Calculated properties

Ti3NbC4 (No. 221) by PBE (remark: doubtful: it includes the strain energy of another functional's geometry) → ΔE_mix vs. Fm-3m TiC and Fm-3m NbC -32.37 meV/atom